Calculated properties

trigonal Ti₉Zn₃C₂N (space group No. 164) by PET-MAD-S 1.6 (machine-learned potential) -> bulk modulus 157 GPa
tetragonal TiCu₅In₂ (space group No. 123), neutral Cu-on-In antisite defect (14-fold site), 32-atom cell, from the pure elements by optPBE-vdW (remark: doubtful: it includes the strain energy of another functional's geometry) -> formation energy -0.1 eV